Calculated properties

- PbSn (F222, #22), +0.5% (100) biaxial strain: DFT (LDA) density of states within about 0.2 eV of the Fermi energy 0.533 states/eV per atom
- C₅Ta₄W (I4/m, #87): DFT (r2SCAN) density of states within about 0.2 eV of the Fermi energy 0.331 states/eV per atom
- Bi₂CuLiS₆ (R3, #146), +2.4% (0001) biaxial strain, out-of-plane dimension fixed: revPBE density of states within about 0.2 eV of the Fermi energy 0.707 states/eV per atom
- NiPd (R3̄m, #166): DFT (r2SCAN) density of states within about 0.2 eV of the Fermi energy 0.606 states/eV per atom, ⟨vF⟩ 4.841 10⁵ m/s, spin polarisation near the Fermi level -51.65 %, maximum local spin moment 0.963 μ_B
- HfZrN (Cmmm), on the lattice of HfTiN: DFT (r2SCAN) density of states within about 0.2 eV of the Fermi energy 0.415 states/eV per atom
- Ta2Nb2C2TeS (Pmm2), +1% uniaxial strain along [010]: SCAN density of states within about 0.2 eV of the Fermi energy 0.307 states/eV per atom
- S (Pm-3m), +1.5% uniaxial strain along [111], other dimensions held: DFT (PBE) density of states within about 0.2 eV of the Fermi energy 0.479 states/eV per atom, ⟨vF⟩ 14.56 10⁵ m/s
- HfOsSi (P6̄2m, #189), uniaxially strained by +2.4% along [112̄0]: DFT (r2SCAN) (remark: doubtful: the average over energy may be far from the value at the Fermi level itself, and can even change the other way) density of states within about 0.2 eV of the Fermi energy 0.415 states/eV per atom
- As₂MnNi (P3̄m1, #164), -1.2% (0001) biaxial strain: DFT (PBE) (remark: not the ground state) density of states within about 0.2 eV of the Fermi energy 0.557 states/eV per atom, ⟨vF⟩ 4.821 10⁵ m/s, spin polarisation near the Fermi level -23.88 %, maximum local spin moment 2.483 μ_B, strain energy per atom 1.753 meV atom⁻¹, average in-plane stress (tensile positive) -1.646 GPa
- Cu7Zn (P2/m), -3% uniaxial strain along [100], other dimensions held: DFT (PBEsol) density of states within about 0.2 eV of the Fermi energy 0.318 states/eV per atom, applied uniaxial stress (σ > 0 for tension) -8.536 GPa
- Ge₂SrZn₂ (I4/mmm, #139), P = 1.5 GPa: BLYP density of states within about 0.2 eV of the Fermi energy 0.243 states/eV per atom
- N₂VW (P6̄m2, #187): DFT (PBEsol) density of states within about 0.2 eV of the Fermi energy 0.465 states/eV per atom, ⟨vF⟩ 4.507 10⁵ m/s
- C11b AlCr₂ (I4/mmm, #139): DFT (PBE) density of states within about 0.2 eV of the Fermi energy 0.880 states/eV per atom, ⟨vF⟩ 2.629 10⁵ m/s
- Al₄Ni₃ (C2/m, #12), uniaxially strained by +1% along [010]: DFT (LDA) density of states within about 0.2 eV of the Fermi energy 0.495 states/eV per atom, strain energy per atom 0.472 meV atom⁻¹, applied uniaxial stress (σ > 0 for tension) 1.217 GPa
- NbReV₂Zr₂ (C2/m, #12): DFT (PBEsol) density of states within about 0.2 eV of the Fermi energy 1.129 states/eV per atom
- Mg₃Na₂P₂S (P4/mmm, #123), at the lattice parameters of Mg₃Ag₂P₂S: r²SCAN+D4 density of states within about 0.2 eV of the Fermi energy 0.192 states/eV per atom
- tetragonal Si₂W: DFT (r2SCAN) density of states within about 0.2 eV of the Fermi energy 0.077 states/eV per atom
- NiAs-type SbTi (P6₃/mmc, #194): DFT (PBEsol) density of states within about 0.2 eV of the Fermi energy 0.931 states/eV per atom
- Cl₆NbTi (Fm3̄m, #225), P = 4 GPa: DFT (PBEsol) density of states within about 0.2 eV of the Fermi energy 0.536 states/eV per atom
- rhombohedral Bi, strained +4.5% in shear between [11̄00] and [0001]: DFT (LDA) (remark: doubtful: the k-mesh, or the interpolation on it, may be too coarse) density of states within about 0.2 eV of the Fermi energy 0.069 states/eV per atom
- AgCaGaSb₂ (P3m1, #156), -1% (0001) biaxial strain: DFT (PBEsol) density of states within about 0.2 eV of the Fermi energy 0.283 states/eV per atom, strain energy per atom 1.488 meV atom⁻¹, average in-plane stress (tensile positive) -0.833 GPa
- As₂Li₅MoN (P4/mmm, #123): DFT (PBEsol) density of states within about 0.2 eV of the Fermi energy 0.414 states/eV per atom, VRH shear modulus G 53.51 GPa, E_VRH 130.9 GPa, elastic constant C11 120.3 GPa, elastic constant C12 48.87 GPa, elastic constant C13 28.08 GPa
- AgIn (P6̄m2, #187): LDA+SOC density of states within about 0.2 eV of the Fermi energy 0.318 states/eV per atom, ⟨vF⟩ 10.87 10⁵ m/s
- Fe2P-type GePd₂, +4.5% (101̄0) biaxial strain: DFT (PBE) density of states within about 0.2 eV of the Fermi energy 0.245 states/eV per atom